DFT results

triclinic C19H16O2 [P-1] by r2SCAN + spin-orbit coupling → spin splitting of the valence band 0.00 meV, coefficient α of the SOC-induced valence-band spin splitting 0.00 eV Å, energy separation of the spin-split conduction bands 0.00 meV, conduction-band spin-splitting coefficient α 0.00 eV Å
monoclinic CsBaAs3 [C2/m] by r2SCAN + spin-orbit coupling → spin splitting of the valence band 0.00 meV, coefficient α of the SOC-induced valence-band spin splitting 0.00 eV Å, energy separation of the spin-split conduction bands 0.00 meV, conduction-band spin-splitting coefficient α 0.00 eV Å
orthorhombic SrB2Se6 [Cmc21] by r2SCAN + spin-orbit coupling → spin splitting of the valence band 46 meV, energy separation of the spin-split conduction bands 0.00 meV
rhombohedral Tl2HfI6 [R-3] by r2SCAN + spin-orbit coupling → spin splitting of the valence band 0.00 meV, coefficient α of the SOC-induced valence-band spin splitting 0.00 eV Å, Δ_SO (conduction band) 0.19 eV, energy separation of the spin-split conduction bands 0.00 meV, conduction-band spin-splitting coefficient α 0.00 eV Å
monoclinic RbSbOSe [Cc] by r2SCAN + spin-orbit coupling → spin splitting of the valence band 140 meV, energy separation of the spin-split conduction bands 0.00 meV, conduction-band spin-splitting coefficient α 0.21 eV Å
monoclinic FrZnBr3 [C2/m] by r2SCAN + spin-orbit coupling → spin splitting of the valence band 0.00 meV, coefficient α of the SOC-induced valence-band spin splitting 0.00 eV Å, energy separation of the spin-split conduction bands 0.00 meV, conduction-band spin-splitting coefficient α 0.00 eV Å
monoclinic Ge3As2P [C2/m] by r2SCAN + spin-orbit coupling → spin splitting of the valence band 0.00 meV, coefficient α of the SOC-induced valence-band spin splitting 0.00 eV Å, energy separation of the spin-split conduction bands 0.00 meV, conduction-band spin-splitting coefficient α 0.00 eV Å
tetragonal Fr2AuBr7 [I4/mmm] by r2SCAN + spin-orbit coupling → spin splitting of the valence band 0.00 meV, coefficient α of the SOC-induced valence-band spin splitting 0.00 eV Å, energy separation of the spin-split conduction bands 0.00 meV, conduction-band spin-splitting coefficient α 0.00 eV Å
monoclinic NaGaCr2O8 [C2/m] by r2SCAN + spin-orbit coupling → spin splitting of the valence band 0.00 meV, coefficient α of the SOC-induced valence-band spin splitting 0.00 eV Å, energy separation of the spin-split conduction bands 0.00 meV, conduction-band spin-splitting coefficient α 0.00 eV Å
rhombohedral RhSe6Cl3 [R-3c] by r2SCAN + spin-orbit coupling → spin splitting of the valence band 0.00 meV, coefficient α of the SOC-induced valence-band spin splitting 0.00 eV Å, energy separation of the spin-split conduction bands 0.00 meV, conduction-band spin-splitting coefficient α 0.00 eV Å
trigonal ordered Cs1.5Rb0.5TlH3 [P-3m1] by r2SCAN + spin-orbit coupling → spin splitting of the valence band 0.00 meV, coefficient α of the SOC-induced valence-band spin splitting 0.00 eV Å, energy separation of the spin-split conduction bands 0.00 meV, conduction-band spin-splitting coefficient α 0.00 eV Å
hexagonal Y3MgAlS7 [P63] by r2SCAN + spin-orbit coupling → spin splitting of the valence band 5 meV, coefficient α of the SOC-induced valence-band spin splitting 0.12 eV Å, energy separation of the spin-split conduction bands 13 meV
tetragonal Cs2PbAt2Cl2 [I4/mmm] by r2SCAN + spin-orbit coupling → spin splitting of the valence band 0.00 meV, coefficient α of the SOC-induced valence-band spin splitting 0.00 eV Å, energy separation of the spin-split conduction bands 0.00 meV, conduction-band spin-splitting coefficient α 0.00 eV Å
NH4Zn4(NH3)(PO4)3 [P-1] by r2SCAN + spin-orbit coupling → spin splitting of the valence band 0.00 meV, coefficient α of the SOC-induced valence-band spin splitting 0.00 eV Å, energy separation of the spin-split conduction bands 0.00 meV, conduction-band spin-splitting coefficient α 0.00 eV Å
monoclinic caesium hydrogen sulphate by r2SCAN + spin-orbit coupling → spin splitting of the valence band 0.00 meV, coefficient α of the SOC-induced valence-band spin splitting 0.00 eV Å, energy separation of the spin-split conduction bands 0.00 meV, conduction-band spin-splitting coefficient α 0.00 eV Å
triclinic C16H11N4O3Re [P-1] by r2SCAN + spin-orbit coupling → spin splitting of the valence band 0.00 meV, coefficient α of the SOC-induced valence-band spin splitting 0.00 eV Å, energy separation of the spin-split conduction bands 0.00 meV, conduction-band spin-splitting coefficient α 0.00 eV Å
CsCu2SbCl6 [R-3] by r2SCAN + spin-orbit coupling → spin splitting of the valence band 0.00 meV, coefficient α of the SOC-induced valence-band spin splitting 0.00 eV Å, energy separation of the spin-split conduction bands 0.00 meV, conduction-band spin-splitting coefficient α 0.00 eV Å
PbBeSi2O6 [C2/c] by r2SCAN + spin-orbit coupling → spin splitting of the valence band 0.00 meV, coefficient α of the SOC-induced valence-band spin splitting 0.00 eV Å, energy separation of the spin-split conduction bands 0.00 meV, conduction-band spin-splitting coefficient α 0.00 eV Å
C2H6K3O8P [P-1] by r2SCAN + spin-orbit coupling → spin splitting of the valence band 0.00 meV, coefficient α of the SOC-induced valence-band spin splitting 0.00 eV Å, energy separation of the spin-split conduction bands 0.00 meV, conduction-band spin-splitting coefficient α 0.00 eV Å
triclinic TaTe2Cl6 [P-1] by r2SCAN + spin-orbit coupling → spin splitting of the valence band 0.00 meV, coefficient α of the SOC-induced valence-band spin splitting 0.00 eV Å, energy separation of the spin-split conduction bands 0.00 meV, conduction-band spin-splitting coefficient α 0.00 eV Å
Ag2InGaO4 [P-3m1] by r2SCAN + spin-orbit coupling → spin splitting of the valence band 0.00 meV, coefficient α of the SOC-induced valence-band spin splitting 0.00 eV Å, energy separation of the spin-split conduction bands 0.00 meV, conduction-band spin-splitting coefficient α 0.00 eV Å
monoclinic Sr4O(SeO3)Se2 [Pm] by r2SCAN + spin-orbit coupling → spin splitting of the valence band 8 meV, coefficient α of the SOC-induced valence-band spin splitting 0.06 eV Å, energy separation of the spin-split conduction bands 0.00 meV
orthorhombic Cs4Mo5O15(P2O7) [C2221] by r2SCAN + spin-orbit coupling → spin splitting of the valence band 0.00 meV, energy separation of the spin-split conduction bands 0.00 meV
monoclinic LiPaI6 [C2] by r2SCAN + spin-orbit coupling → spin splitting of the valence band 2 meV, coefficient α of the SOC-induced valence-band spin splitting 0.05 eV Å, energy separation of the spin-split conduction bands 2 meV
orthorhombic Sr2CaMoN4 [Pmn21] by r2SCAN + spin-orbit coupling → spin splitting of the valence band 0.00 meV, energy separation of the spin-split conduction bands 1 meV
rhombohedral Ba2TiNbS6 [R-3m] by r2SCAN + spin-orbit coupling → spin splitting of the valence band 0.00 meV, coefficient α of the SOC-induced valence-band spin splitting 0.00 eV Å, Δ_SO (conduction band) 0.057 eV, energy separation of the spin-split conduction bands 0.00 meV, conduction-band spin-splitting coefficient α 0.00 eV Å
monoclinic C9H7ClN2S2 [P21] by r2SCAN + spin-orbit coupling → spin splitting of the valence band 0.00 meV, energy separation of the spin-split conduction bands 0.00 meV
monoclinic FrAuCl4 [C2/c] by r2SCAN + spin-orbit coupling → spin splitting of the valence band 0.00 meV, coefficient α of the SOC-induced valence-band spin splitting 0.00 eV Å, energy separation of the spin-split conduction bands 0.00 meV, conduction-band spin-splitting coefficient α 0.00 eV Å
Sr3WO6 [P21/c] by r2SCAN + spin-orbit coupling → spin splitting of the valence band 0.00 meV, coefficient α of the SOC-induced valence-band spin splitting 0.00 eV Å, energy separation of the spin-split conduction bands 0.00 meV, conduction-band spin-splitting coefficient α 0.00 eV Å
C16H10AgClN2O4 [Pc] by r2SCAN + spin-orbit coupling → spin splitting of the valence band 2 meV, energy separation of the spin-split conduction bands 0.00 meV
DL-alanine (C3H7NO2) by r2SCAN + spin-orbit coupling → spin splitting of the valence band 0.00 meV, energy separation of the spin-split conduction bands 0.00 meV
monoclinic dibasic sodium phosphate [P21/c] by r2SCAN + spin-orbit coupling → spin splitting of the valence band 0.00 meV, coefficient α of the SOC-induced valence-band spin splitting 0.00 eV Å, energy separation of the spin-split conduction bands 0.00 meV, conduction-band spin-splitting coefficient α 0.00 eV Å